Simulation summary

Formula	Space group	System	Theory	Remark	net spin magnetisation per cell [Bohr magnetons]	Largest single-site spin moment (m_max) [Bohr magnetons]
monoclinic AlGaSc2O6	Cm, monoclinic	point defect Mg_Sc (4-fold site), with 12.5% magnesium	PBEsol	-	1	0.227
rhombohedral ZnSiO3	R32, rhombohedral	point defect V_Si^{0}, supercell size: 40 atoms	PBE	doubtful: the moment doesn't fit the electron count, so bands are partly filled on this k-mesh	1.89	0.252
smithsonite (ZnCO3)	R-3c	neutral Zn vacancy, 40-atom cell	PBE+D3	-	1.919	0.074
beta-InSe	-	point defect P_Se, 1/16 substitution	r2SCAN+D4	doubtful: the moment doesn't fit the electron count, so bands are partly filled on this k-mesh	0.556	0.090
trigonal MnAs2O6	P-31m, trigonal	point defect Mn_i^{0}, supercell size: 27 atoms	PBEsol	-	19.93	4.337
trigonal Mo4STe7	P3m1, trigonal	point defect Cu_i^{0}, supercell size: 36 atoms	rev-vdW-DF2	doubtful	0.321	0.137
monoclinic VNbTa2O10	Pm, monoclinic	point defect N_O (site 2 of 10), with 10% nitrogen	PW91	doubtful: the moment doesn't fit the electron count, so bands are partly filled on this k-mesh	0.886	0.244
columbite TiO2	-	point defect V_Ti^{0}, supercell size: 24 atoms	r²SCAN	-	4	0.716
Zr2TiSe6	-	neutral Ti vacancy in a sheet, 36-atom cell	LDA	doubtful: the moment doesn't fit the electron count, so bands are partly filled on this k-mesh	1.5	0.091
rhombohedral LaCsS2	R-3m, rhombohedral	point defect V_S^{0}, biaxially strained by +2% in the (0001) plane (ordered-cell indices), supercell of 28 atoms	PBEsol	doubtful: the moment doesn't fit the electron count, so bands are partly filled on this k-mesh	1.143	0.040
WSSe	P-6m2	V substituting for W (next to 6 Se), 1 in 12	PBE+D3(BJ)	doubtful	0.360	0.147
W3MoO12	Cm	N substituting for O (site 6 of 7), 8.33% N	HSE06	-	1	0.579
orthorhombic SnSiO4	Cmmm, orthorhombic	point defect B_Si, 1/4 substitution	PBEsol	-	1	0.294
rock-salt PbTe	Fm-3m	neutral Pb vacancy, 32-atom cell	MS2	doubtful: the moment doesn't fit the electron count, so bands are partly filled on this k-mesh	1.111	0.054
tetragonal Al3AsSb2	P-4m2, tetragonal	point defect H_i^{0}, supercell size: 24 atoms	LAK	doubtful	0.333	0.035
tetragonal Li4NF	I41/a, tetragonal	point defect O_N, 1/8 substitution	mBJ	doubtful: the moment doesn't fit the electron count, so bands are partly filled on this k-mesh	0.778	0.022
orthorhombic MnTe	Cmc21, orthorhombic	point defect N_i^{0}, supercell size: 32 atoms	PBEsol	-	1	4.060
orthorhombic GaScMgO4	Imma, orthorhombic	point defect V_Mg^{0}, supercell size: 28 atoms	vdW-DF2	-	2	0.497
Ge3N4	P31c	C substituting for N (site 4 of 4), 1 in 16	PBE	-	1	0.641
tetragonal Mg4SiGe	P4/mmm, tetragonal	point defect Bi_Mg, 1/16 substitution	PBE	doubtful	0.136	0.003
monoclinic SiO2	C2, monoclinic	point defect Sb_Si (site 3 of 3), 1/8 substitution	r²SCAN	-	1	0.199
orthorhombic ZrHfO4	Cmmm, orthorhombic	point defect Cu_Zr, 1/4 substitution	PBEsol	doubtful	0.386	0.141
orthorhombic TaAlLi4O6	Amm2, orthorhombic	point defect Al_Li^{0} (5-fold site), supercell size: 36 atoms	PBE	-	2	0.638
half-Heusler ZrCoSb	F-43m	Si substituting for Sb, 1 in 8	PBEsol	doubtful	0.180	0.020